Calculated properties

When Mg2Sb2O7 (P-1) is calculated with GGA-PBEsol, the conduction-band effective mass is 0.33 m₀.
When Ga2PdNiZr8 (P422) is calculated with MACE-MPA-0 (machine-learned potential), the modulus of rigidity (Hill average) is 34.54 GPa, the E_Hill is 93.57 GPa, the C11 is 157.0 GPa, the C12 is 99.50 GPa, the C13 is 77.75 GPa and the C33 is 146.3 GPa.
We ran PET-OMat-S (machine-learned potential) on Co2RhIr5Zr8 (Cm) and found that its atomic volume is 18.0 Å³/atom.
When MnC4N6 (P42/mnm) is calculated with DD-RSH-CAM (remark: not the ground state), the magnetic moment is 0.45 μ_B/atom.
We ran sX-LDA on W3S2Se4 (P3m1) (ε_[11-20] = +1.5%, uniaxial) and found that its calculated Eg (direct) is 0.979 eV.
We ran SevenNet-l3i5 (machine-learned potential) on CoTiSi (Pnma) (ε_biax = -2.4% in the (001) plane, all other strains zero) and found that its strain energy per atom is 19.43 meV atom⁻¹ and its average in-plane normal stress (+ tensile, − compressive) is -10.61 GPa.
When AlCu2Co2Rh (Imm2) is calculated with r2SCAN meta-GGA, the magnetic moment is 0.68 μ_B/atom.
We ran GGA-PBEsol on Al5IrHf2 (C2/m) (at the lattice parameters of Ti2IrAl5) and found that its electronic density of states near the Fermi level (within about 0.2 eV) is 0.421 states/eV per atom.